Q: What does r2SCAN+rVV10 with HSE06 band edges give for Rh(001) on MgO(001) (rock salt structure)?
A: The barrier height Φ<sub>Bn</sub> is 3.67 eV.

Task: estimate the r2SCAN+rVV10 with HSE06 band edges result for Fm-3m PaN(100) on I41/a SrWO4(001) (remark: this method failed a lab check: a barrier's change between two metals on one substrate).
Answer: barrier height Φ<sub>Bn</sub> 0.58 eV and barrier height Φ<sub>Bp</sub> 5.37 eV

Q: What does r2SCAN+rVV10 with HSE06 band edges give for a W(111) contact to InSe monolayer (remark: the sheet didn't stay whole; this method failed a lab check: a barrier's change between two contacts, against spectra)?
A: The barrier height Φ<sub>Bn</sub> is 0.949 eV and the barrier height Φ<sub>Bp</sub> is 1.463 eV.

Task: estimate the r2SCAN+rVV10 with HSE06 band edges result for the LaSn<sub>3</sub>(110)/MgB<sub>7</sub>(010) interface (remark: this method failed a lab check: a barrier's change between two metals on one substrate).
Answer: barrier height Φ<sub>Bn</sub> 1.10 eV and barrier height Φ<sub>Bp</sub> 1.05 eV